Formula  Symmetry  System  Functional  Remark  Initial-state O 1s binding-energy shift from the perfect crystal (one atom 3.1 Å from the defect's centre) [eV]  Initial-state O 1s binding-energy shift from the perfect crystal (one atom 3.2 Å from the defect's centre) [eV]  Initial-state O 1s binding-energy shift from the perfect crystal (mean over 2 atoms 3.3 Å from the defect's centre) [eV]  Initial-state O 1s binding-energy shift from the perfect crystal (one atom 3.5 Å from the defect's centre) [eV]  Initial-state O 1s binding-energy shift from the perfect crystal (one atom 5.2 Å from the defect's centre) [eV]
monoclinic ZrO2  P21/c  F on O's site next to Ti on Zr's site, charge +1, on the O site with 3 Zr at 2.05 to 2.16 Å  r2SCAN  such values missed their lab check  0.19  0.18  0.22  0.34  0.33